LAK on r²SCAN geometries gives an In atom (bonded to 5 O; 3.17 Å from the defect) at interstitial H (charge -1; as H on metal; nearest metals Zn at 1.7 Å, Zn at 1.8 Å, In at 2.2 Å, Zn at 2.5 Å and In at 3.2 Å) in amorphous InGaZnO4 (a-InGaZnO4) (remark: such values missed their lab check, which had only other elements; a learned potential made the glass; usually not the lowest form at this charge) a quadrupole coupling C_Q of ¹¹⁵In of -167 MHz.